First-principles data

Compound & Symmetry & Functional & Photon-energy span of the optically clear window above the lowest-lying plasmon mode [eV] & Width of the energy window where the principal components of Re ε differ in sign [eV] & CIE 1976 a,b chroma & L* & CIELAB a* & Color coordinate b* \\
\hline
MgSc6S8 & Fm-3m & r2SCAN & 1.20 & 0.00 & 49 & 35 & 47 & -10 \\